First-principles data

[DFT (LDA)] YSb4Te7 (P-3m1, trigonal), tin atom occupying an antimony lattice site (Sn_{Sb}) (3-fold site), 1 in 12 (remark: doubtful: it includes the strain energy of another functional's geometry): substitution energy = -0.9 eV
[DFT-r2SCAN] L10 NiPt (P4/mmm, tetragonal), chromium atom occupying a nickel lattice site (Cr_{Ni}), 1 in 16: substitution energy = -0.4 eV
[DFT (LDA)] U2SbN2 (P-3m1, trigonal), sulfur atom occupying an antimony lattice site (S_{Sb}), 1 in 6 (remark: doubtful: it includes the strain energy of another functional's geometry): substitution energy = -2.0 eV
[DFT (LDA)] orthorhombic PtSi (Pnma), Cd substituting for Si, 1 in 16 (remark: doubtful: it includes the strain energy of another functional's geometry): substitution energy = 0.5 eV
[SG4] TlCuS (P4/nmm, tetragonal), chlorine atom occupying a sulfur lattice site (Cl_{S}), 1 in 8 (remark: doubtful: it includes the strain energy of another functional's geometry): substitution energy = 0.2 eV
[PET-OMat-S (machine-learned potential)] Hf3Ge2 (P4/mbm, tetragonal), iridium atom occupying a germanium lattice site (Ir_{Ge}), 1 in 12: substitution energy = 0.3 eV
[SevenNet-0+D3(BJ) (machine-learned potential)] ZrSn3S5Se3 (P3m1), N substituting for S (site 3 of 5), 1 in 15: substitution energy = 1.5 eV
[PET-MAD-S 1.6 (machine-learned potential)] Mo5Ge3C (P63/mcm, hexagonal), lead atom occupying a molybdenum lattice site (Pb_{Mo}) (8-fold site), 1 in 20: substitution energy = 4.0 eV
[DFT-HSE06] cubic Laves phase TaCr2, silver atom occupying a tantalum lattice site (Ag_{Ta}), 1 in 8: substitution energy = 2.2 eV
[DFT (LDA)] CdGePAs (C2, monoclinic), antimony atom occupying a germanium lattice site (Sb_{Ge}), 1 in 10 (remark: doubtful: it includes the strain energy of another functional's geometry): substitution energy = 1.1 eV
[DFT-r2SCAN] Ni, substitutional gallium (Ga_{Ni}), 1 in 27: substitution energy = -0.8 eV
[r²SCAN+SOC] IrRhNiAl3 (P3m1, trigonal), zinc atom occupying an aluminum lattice site (Zn_{Al}) (next to 3 Ir, 2 Ni and 3 Rh), 1 in 18 (remark: doubtful: it includes the strain energy of another functional's geometry): substitution energy = 1.0 eV